Simulation summary

## one adsorbed Ge atom on an Pd(111) substrate
GGA-PBEsol results
shortest interatomic distance to Pd at the top of the lowest hopping barrier: 2.32 angstrom
perpendicular height at the transition state for the most favourable hop, referenced to the clean surface's highest atom: 1.74 angstrom
net Bader charge at the saddle point of the lowest-energy hopping path: 0.54 e
unsigned Hirshfeld spin moment of the adatom in the transition state for the easiest hop: 0.00 μ_B